DFT results

adsorbed Si(CH3)3(OC(CH3)(CHC(CH3)(O))) on ruthenium (0001) was studied in detailed balance with unit sticking on optB88-vdW//rev-vdW-DF2 (remark: the same calculation in rev-vdW-DF2 missed its lab check on binding energies), where its log10(k_des/s⁻¹) at 200 °C equals -6.3, its log10(k_des/s⁻¹) at 300 °C equals -1.6 and its log10(k_des/s⁻¹) at 400 °C equals 1.7. Within detailed balance with unit sticking on optB88-vdW//rev-vdW-DF2, CH3Br* on Mo(110) (remark: the same calculation in rev-vdW-DF2 missed its lab check on binding energies) is found to have a log10(k_des/s⁻¹) at 200 °C of 5.8, a log10(k_des/s⁻¹) at 300 °C of 7.4 and a log10(k_des/s⁻¹) at 400 °C of 8.5.